We ran rSCAN on the Si(110) surface (hydrogen-terminated film, 7.7 Å thick) and found that its surface formation energy with respect to the bulk and H2 molecules is 0.115 J/m^2.
When the Ge(111) surface (hydrogen-terminated film, 9.9 Å thick) is calculated with DFT (PBE) (remark: doubtful: it includes the strain energy of another functional's geometry), the surface formation energy with respect to the bulk and H2 molecules is 0.203 J/m^2.
We ran DFT-LDA on the 3C-SiC(110) surface (hydrogen-terminated film, 9.2 Å thick) and found that its surface formation energy with respect to the bulk and H2 molecules is -0.175 J/m^2.
When the zincblende SiGe(110) surface (hydrogen-terminated film, 9.9 Å thick) is calculated with optB88-vdW (remark: doubtful: it includes the strain energy of another functional's geometry), the surface formation energy with respect to the bulk and H2 molecules is 0.354 J/m^2.